formula, symmetry, case, theory, remark, result
SnGe₂STe₂, Cm, -, sX-LDA, -, calculated E_g 0.41 eV
Ru2PtNi, Cmmm, +0.8% biaxial strain in the (100) plane, HSE03, -, average volume per atom 13.3 Å^3/atom
MgPd₅Se, P4/mmm, -, M06-SX, -, average DOS within approximately ±0.2 eV of the Fermi level 0.211 states/eV per atom
Ti₃NbCo₄Ni₂Al₂, Cm, -, SG4, doubtful: the cell and its end members may not have kept one structure, formation energy referenced to the Cmmm phases of Ti₂Co₂NiAl and Nb₂Co₂NiAl 16.56 meV per atom
CaMgTe₂, R-3m, -1.2% biaxial strain in the (0001) plane, r2SCAN meta-GGA, -, lattice parameter a 4.304 Å; unit-cell edge length c 21.61 Å; theoretical density 4.594 g cm⁻³; average nearest-neighbor distance 3.028 Å; shortest Te–X distance (X in the first shell) 2.985 Å; distance from Te to its farthest first-shell neighbor 3.157 Å
Ca₂ZnO₃, P2₁/m, -, DFT (PBEsol), -, avg. NN distance at the Ca site (6 neighbors) 2.335 Å
TaNb₂P₃, Imm2, -, r2SCAN+rVV10, -, average volume per atom 15.8 Å^3/atom
Bi₃PS₂, Immm, -, DFT (PBEsol), -, theoretical density 8.191 g cm⁻³; average nearest-neighbor distance 2.875 Å; lattice parameter a 4.498 Å; lattice parameter b 5.784 Å; unit-cell edge length c 11.25 Å; avg. NN distance at the Bi site (6 neighbors) 2.917 Å